Computed values

[transition-state theory on r²SCAN+rVV10 (no better than guessing on published processes)] bare TiN(100) versus amorphous Si3N4 with 4.3 NH2 and 4.3 NH per nm², initial uptake of RuO4 after the inhibitor isopropanol (100 Pa; a layer with a one-molecule gap in each cell wherever it stays), precursor at 10 Pa (remark: this method missed its lab check on sticking probabilities; first steps on ideal surfaces, not a film's selectivity; one patch of a glass that a learned potential made; the limits are for a further step that takes 1 s or no time; the slab has a lower form; this approach missed its lab check on selectivity; uptake on Si3N4 is rough; uptake on TiN(100) is rough): lower limit of log10 of the uptake rate on TiN(100) over that on Si3N4 (150 °C) = 7.5, lower limit of log10 of the uptake rate on TiN(100) over that on Si3N4 (250 °C) = 6.9, lower limit of log10 of the uptake rate on TiN(100) over that on Si3N4 (350 °C) = 6.4, upper limit of log10 of the uptake rate on TiN(100) over that on Si3N4 (150 °C) = 10.4, upper limit of log10 of the uptake rate on TiN(100) over that on Si3N4 (250 °C) = 9.2, upper limit of log10 of the uptake rate on TiN(100) over that on Si3N4 (350 °C) = 8.4